Simulation summary

[r2SCAN] trigonal InNa3Cl6, substitutional S impurity at the Cl site (S_{Cl}), 1 in 24: energy of substitution = 2.91 eV
[r2SCAN] Ni4Pt2Co, (100) slab, about 8 Å thick (on the ordered crystal's own axes), with Au for the outermost Pt (remark: doubtful: the cell isn't fully relaxed): near-Fermi-level density of states (DOS, window half-width ≈ 0.2 eV) = 1.106 states/eV per atom, spin polarization P close to the Fermi level = -72.15 %, largest on-site spin moment = 2.059 μB
[PET-OMAD-S (machine-learned potential)] Sn3In3SrBa2H3 (R3): Hill-averaged shear modulus GH = 21.80 GPa, Hill-averaged Young's modulus = 54.57 GPa, largest normal-mode wavenumber at the simulation cell's Brillouin-zone center = 1036 cm-1, ΔH_mix relative to BaInSnH (P3m1) and SrInSnH (P3m1) = 0.205 meV atom⁻¹, νH = 0.252, polycrystalline P-wave velocity = 3.337 km/s
[PBEsol] ReTaSi (P-62m), (10-10)-oriented surface, 5.9 Å film: WF = 4.66 eV